Calculated properties

DFT (r2SCAN) predicts that MgCd4BeS3Te3 (Cm) has a mean Cd–neighbor distance (4 nearest neighbors) of 2.692 Å and a mean Mg–neighbor distance (4 nearest neighbors) of 2.629 Å.